First-principles data

| Crystal | Symmetry | Case | Theory | Result | experiment |
|---|---|---|---|---|---|
| BiCuHgSe3 | Pc | - | r²SCAN+rVV10 | crystal density 7.87 g/cc; energy above the convex hull of competing phases 44 meV atom⁻¹; E_coh per atom 2.85 eV per atom | - |
| LiCaBr3 | Imm2 | - | DFT (r2SCAN) | volume per atom 28.8 Å^3/atom | - |
| AsI6P | R3, rhombohedral | - | r²SCAN+rVV10, at 0 K, by one route | spontaneous polarization 49.3 μC/cm² | - |
| GaIn2SbSe3 | P3m1, trigonal | - | r²SCAN+rVV10 | conduction-band density of states effective mass 0.10 m_e; lightest principal electron mass 0.09 m_e; effective electron mass mn* in the direction of largest mass 0.13 m_e; splitting between the lowest and next conduction bands at the conduction band minimum 0.55 eV; DOS effective mass md* for holes 0.77 m_e; mh* along the lightest direction 0.24 m_e | - |
| SiTe3Y | R-3, rhombohedral | temperature: 300 | Boltzmann equation in r²SCAN+rVV10 | r2SCAN BTE lattice thermal conductivity at 300 K, averaged over x, y and z 3.33 W/(m·K) | - |
| Au2K2SbTe | P-6m2, hexagonal | - | r²SCAN+rVV10 | E_f -0.57 eV per atom | - |
| Hg2P2Se6 | R-3 | - | a calculation of effective masses (r²SCAN on HSE06+D3's structure, without spin-orbit coupling) | mh* along the lightest direction 0.74 m_e; effective hole mass mh* along the direction of largest mass 2.24 m_e; splitting between the top two valence bands at the VBM 0.00 eV; minimum energy separation to the next conduction band for states near the CBM 0.46 eV; smallest separation ΔE_min to the next band for near-edge hole states 0.00 eV; energy separation between the CBM and the opposite-spin conduction band edge 0.00 eV | - |
| Ca6GeO18Ti5 | P2_1, monoclinic | - | DFT (r2SCAN) | high-frequency dielectric constant ε∞ 5.33; minimum optical phonon frequency at q = 0 100 1/cm; maximum phonon frequency ω_max at Γ (with NAC) 819 1/cm; mean polar phonon frequency 122 1/cm | - |
| ordered Hg0.5Cd0.5 | P6/mmm, hexagonal | - | DFT (r2SCAN) | E_f 0.03 eV per atom | HgCd (phase not stated): formation enthalpy -1.96 kcal/mol |
| P2Rb2Si | Ibam, orthorhombic | - | r²SCAN+rVV10 | magnetic moment per atom 0.00 μ_B/atom | - |
| SbOI | Pnma | - | a learned potential, which relaxed it where DFT didn't | V (MLIP-relaxed) 28.85 Å^3/atom; MLFF formation energy at the MLFF-optimized geometry -0.928 eV per atom; energy above the convex hull after relaxation with a machine-learned potential alone 60 meV atom⁻¹ | - |
| Nb3Cd intermetallic | Pm-3n, cubic | - | DFT (r2SCAN) | crystal density 8.82 g/cc; E_coh per atom 4.93 eV per atom; DOS at EF 1.307 per eV per atom | - |